DFT results

Crystal  Symmetry  Case  Method  Remark  Result  expt.
Li2AgCl3  No. 71  (010) facet, film thickness 7.9 Å  revPBE  doubtful: it includes the strain energy of another functional's geometry  specific surface energy -0.02 J m-2  -
ordered GeS0.4Te0.6  No. 8  (010) facet, film thickness 6.0 Å  PBEsol  -  specific surface energy 0.43 J m-2  -
ordered Hf0.25Zr0.75O2  No. 71  (001) facet, film thickness 6.9 Å  PBE  -  ionization potential 7.36 eV  -
ordered Si0.75Sn0.25  No. 115  neutral vacancy on the Sn sublattice (V_Sn), (001) biaxial strain ε = +1.6%, 32-atom cell, Si-rich limit  MACE-MPA-0 (machine-learned potential)  -  ΔEf 2.81 eV  -
ZnO  -  (10-10) facet, film thickness 5.7 Å  PBE  -  specific surface energy 0.78 J m-2  -
ordered Ga0.5Al0.5N  No. 166  (11-20) facet, film thickness 4.4 Å  PBEsol  -  specific surface energy 2.88 J m-2  -
γ-Nb4N3  No. 139  (100) facet, film thickness 6.5 Å  PET-OMat-S (machine-learned potential)  -  specific surface energy 1.34 J m-2  -
ordered W0.5Mo0.5Te2  No. 51  freestanding sheet, 2-layer-thick film  vdW-DF  -  ionization potential 4.81 eV  -
ordered InP0.5Sb0.5  No. 160  (11-20) facet, film thickness 6.6 Å  PBE  -  ionization potential 4.70 eV  -
ordered Zr0.5Ti0.5Si2  No. 22  (110) facet, film thickness 6.4 Å  PBE  -  WF 3.73 eV  -
ordered Sn0.125Ge0.125Si0.75O2  No. 5  -  RPBE  -  electron effective mass m* 1.18 m_0  -
Mg3ZnO4  P3m1  (11-20) surface, 6.4 Å film  TPSS  -  E_vac − E_CBM 2.73 eV  -
Mg4AsBr3Cl2  P-62m  -  PBEsol  -  compression modulus 32 GPa  -
stishovite (SiO2)  No. 136  (001) facet, film thickness 8.1 Å  PET-OMat-S (machine-learned potential)  -  specific surface energy 2.44 J m-2  SiO2 (amorphous): mean surface energy 0.26 J/m² (296 K, total surface energy (enthalpy), heat of solution)
TiPdGe  P31m  neutral Pd-on-Ge antisite (next to 6 Pd and 3 Ti), 27-atom cell  PBEsol  -  average DOS within approximately ±0.4 eV of the Fermi level 0.686 states/eV per atom  -
perovskite KMgF3  -  Cu incorporated on the Mg sublattice (Cu_Mg), 25% Cu doping  PBEsol  -  total spin moment per cell 1 μ_B; highest spin magnetic moment among all atomic sites 0.767 μ_B  -